First-principles data

MnFe₂Ni₃ [No. 12] ((100) plane strained biaxially by -1%) was studied in MEAM (force field), where its atomic volume equals 11.5 Å³/atom.